Simulation summary

HSE06 with spin-orbit coupling gives wurtsalt ZnZrN2 a share of Rashba's pattern in the valence edge's spins in HSE06 of 0.00 %. HSE06 with spin-orbit coupling gives Ba2YGaTe5 (Cmc21, orthorhombic) a share of Rashba's pattern in the valence edge's spins in HSE06 of 100 %.